Calculated properties

| crystal | functional | remark | energy barrier of the proposed pathway from the adsorbed reactant [eV] | E_max of the proposed path vs. gas-phase reactant [eV] |
|---|---|---|---|---|
| the reaction Al(CH3)2Cl* → Al(CH3)2* + Cl* on Mo(321) | r²SCAN+rVV10//rev-vdW-DF2 | the same calculation in rev-vdW-DF2 missed its lab check; it probably has a faster way to split; no saddle, as the path falls straight to the products; the top lies below the separated reactants or products | -0.10 | -3.23 |